{"formula": "germanium (001)", "case": "H-passivated thin film, t = 7.1 Å", "xc": "optB88-vdW", "remark": "doubtful: it includes the strain energy of another functional's geometry", "E_surf with the bulk solid and H2 molecules as reference states [J m-2]": 0.589}
{"formula": "2H-silicon carbide (10-10)", "sg": "No. 186", "case": "H-passivated thin film, t = 13.3 Å", "xc": "PET-OMat-S (machine-learned potential)", "E_surf with the bulk solid and H2 molecules as reference states [J m-2]": -0.149}
{"formula": "zinc blende Si0.5Ge0.5 (110)", "case": "H-passivated thin film, t = 5.9 Å", "xc": "PBE", "remark": "doubtful: it includes the strain energy of another functional's geometry", "E_surf with the bulk solid and H2 molecules as reference states [J m-2]": 0.235}
{"formula": "silicon (001)", "case": "H-passivated thin film, t = 5.4 Å", "xc": "PBE", "remark": "doubtful: it includes the strain energy of another functional's geometry", "E_surf with the bulk solid and H2 molecules as reference states [J m-2]": 0.413}